Computed values

We ran DFT-r2SCAN on the AlGaY(11-20) surface [P63/mmc, #194] and found that its workfunction is 4.27 eV.
We ran DFT-r2SCAN on the (111) surface of MgInGa2 [P4/mmm] and found that its workfunction is 3.95 eV.
We ran DFT-r2SCAN on the (112) face of MnB4 (manganese tetraboride) [P42/nmc, #137] and found that its workfunction is 4.49 eV.
We ran DFT-r2SCAN on the Pd5Si3(100) surface [Amm2, #38] and found that its workfunction is 4.65 eV.
When the AlRhSi6(02-21) surface [R-3, #148] is calculated with DFT-r2SCAN, the workfunction is 4.50 eV.
We ran DFT-r2SCAN on the GaAuMg(112) surface [Pnma, #62] and found that its workfunction is 4.13 eV.
We ran DFT-r2SCAN on the Al3IrHf2(11-23) surface [R-3m, #166] and found that its workfunction is 4.14 eV.
When the SnBa2SbO6(210) surface [Fm-3m, #225] is calculated with r2SCAN+rVV10, the workfunction is 2.51 eV.